Simulation summary

[DFT-r2SCAN] BaCaZnP₂ (space group Cmc2₁, orthorhombic), (100) facet, film 6.3 angstroms in thickness: E_surf = 0.94 J/m2
[optB88-vdW] ZrTaSi (space group P4/nmm), (100) surface, 3.8 Å film (remark: doubtful: it includes the strain energy of another functional's geometry): E_surf = 2.42 J/m2
[DFT-HSE06] BaMg₂FeH₈ (space group P3̄m1, trigonal), (101̄0) facet, film 11.7 angstroms in thickness: E_surf = 0.46 J/m2
[DFT-HSE06] Ti₃Mo₂ (space group R3̄m, rhombohedral), (0001) facet, film 13.7 angstroms in thickness (remark: doubtful: it includes the strain energy of another functional's geometry): E_surf = 2.58 J/m2
[DFT-r2SCAN] ScZrP₂ (space group R3̄m, rhombohedral), (112̄0) facet, film 7.4 angstroms in thickness: E_surf = 1.66 J/m2
[EAM (force field)] TaCo2Ni (space group I-4m2), (100) surface, 9.0 Å film: E_surf = 2.18 J/m2
[DFT-HSE06] Mg2Si (space group Pnma), (001) surface, 4.0 Å film (remark: doubtful: it includes the strain energy of another functional's geometry): E_surf = 0.69 J/m2
[SevenNet-0 (machine-learned potential)] Mg₂Ir₃Sb (space group P3̄m1, trigonal), (101̄0) facet, film 11.5 angstroms in thickness: E_surf = 1.60 J/m2
[BEEF-vdW] SrCuBiSe3 (space group P21/m), (010) surface, 8.2 Å film (remark: doubtful: it includes the strain energy of another functional's geometry): E_surf = 0.46 J/m2
[rev-vdW-DF2] Co₃Ni (space group Pm3̄m, cubic), (111) facet, film 8.0 angstroms in thickness (remark: doubtful: it includes the strain energy of another functional's geometry): E_surf = 2.44 J/m2
[DFT-HSE06] Fe2CoPt3 (space group P2/m), (001) surface, 13.0 Å film (remark: doubtful: it includes the strain energy of another functional's geometry): E_surf = 1.72 J/m2
[DFT-r2SCAN] wolframite NiWO₄, (110) facet, film 10.6 angstroms in thickness (remark: not the ground state): E_surf = 0.98 J/m2
[BLYP] Mg₆Pt₅Ag (space group P2/m, monoclinic), (001) facet, film 13.7 angstroms in thickness (remark: doubtful: it includes the strain energy of another functional's geometry): E_surf = 0.87 J/m2
[r2SCAN+rVV10] SrO₂ (space group Immm, orthorhombic), (001) facet, film 9.7 angstroms in thickness: E_surf = 0.87 J/m2
[rigid-ion Morse (force field)] BaSnO₃ (space group C2/c, monoclinic), (010) facet, film 10.4 angstroms in thickness: E_surf = 1.27 J/m2
[r2SCAN+D3(BJ)] Ta₃VN₄ (space group P6̄m2, hexagonal), (112̄0) facet, film 4.3 angstroms in thickness (remark: doubtful: it includes the strain energy of another functional's geometry): E_surf = 3.80 J/m2
[GAM] scrutinyite (PbO₂), (010) facet, film 14.8 angstroms in thickness (remark: doubtful: it includes the strain energy of another functional's geometry): E_surf = 0.77 J/m2
[DFT-r2SCAN] Co₂ZnSi (space group P4/mmm, tetragonal), (110) facet, film 15.2 angstroms in thickness: E_surf = 2.07 J/m2
[DFT-PBEsol] CdCo₂F₆ (space group P3̄1m, trigonal), (101̄0) facet, film 13.4 angstroms in thickness: E_surf = 0.70 J/m2
[DFT-PBEsol] Ni₂Zr₃Ge₄ (space group C2/m, monoclinic), (010) facet, film 8.0 angstroms in thickness: E_surf = 1.72 J/m2
[DFT-PBEsol] UFe₂Si₂ (space group I4/mmm, tetragonal), (100) facet, film 7.8 angstroms in thickness (remark: doubtful): E_surf = 2.56 J/m2
[DFT-r2SCAN] MgCd2Hg2Te5 (space group Imm2), (010) surface, 4.6 Å film: E_surf = 0.20 J/m2
[DFT-PBEsol] Y₃As₂Bi (space group P3̄m1, trigonal), (101̄0) facet, film 10.7 angstroms in thickness: E_surf = 1.63 J/m2
[PET-OMat-S (machine-learned potential)] BaCaPt (space group P4/nmm, tetragonal), (100) facet, film 4.7 angstroms in thickness: E_surf = 0.17 J/m2